DFT results

We ran PBEsol on Ge2 Hf3 (space group P4/mbm) and found that its density of states N(E) averaged over approximately E_F ± 0.4 eV is 0.650 states/eV per atom.

When tin on the indium site (SnIn) (6-fold site) in In1 Se1 (space group Pmmn) (substituted fraction x = 1/12) is calculated with LDA, the density of states N(E) averaged over approximately E_F ± 0.4 eV is 0.173 states/eV per atom.